Simulation summary

[PBE0-D3(BJ) on r2SCAN+rVV10 geometries] P2O5-SiO2 glass with an atomic ratio Si:P of 8:1 (model composition Si32P4O74), reaction P-O + H2S → P-SH + H-O of one molecule with one P-O bond, minimum over the sampled bonds of this type (remark: the same calculation in r2SCAN+rVV10 missed its lab check on reaction energies; the glass is a bond-switching model): reaction energy (from the free gas and the empty glass, negative if favourable) = -0.22 eV
[HISS] a Ge dangling bond (backed by three O) near the interface of GeO2 on Ge(111), 5.9 Å into the amorphous GeO2 from interface 2 (remark: one site in one model; shallow levels aren't counted; its depth differs with its charge): stable charge with the Fermi level at the VBM of Ge = 1 e, stable charge with the Fermi level at the CBM of Ge = -1 e
[LC-ωPBE-D3(BJ)/SMD//B3LYP-D4] water-induced Ti–O bond scission in aqueous Ti(OH)3-OTi(OH)3 (a molecular model of TiO2), 1 M etchant, no further explicit water, hydrolysis (remark: this method missed its lab check; the change with temperature is unreliable; the metal has fewer neighbors than in many solids, so may react far more easily than its film; the metal may hold too few waters; ωB97M-V's barriers on metals are below measured ones; forms with a further bridge, which can be much lower, were left out): log10 of the Eyring rate per bond in s⁻¹ (80 °C, in pure water) = 4.8, log10 of the Eyring rate per bond in s⁻¹ (160 °C, in pure water) = 5.4
[LAK on r2SCAN geometries] amorphous InGaZnO4 (cooled at 270 K/ps), O atom (bonded to 1 In and 2 Ga; 3.52 Å from the defect) at an O vacancy with one H 3.6 Å away (charge -1; as H on metal; the missing O was bonded to 2 In and 1 Ga; the metals nearest to the vacant site are Zn at 1.5 Å, In at 1.9 Å, Zn at 2.1 Å, Zn at 2.6 Å and Ga at 3.0 Å) (remark: such values missed their lab check; a learned potential made the glass; metals trap two of the electrons, and in HSE06 such forms are almost never as stable as charge +1; includes a lasting rearrangement of the glass): quadrupole coupling C_Q of ¹⁷O = 3.01 MHz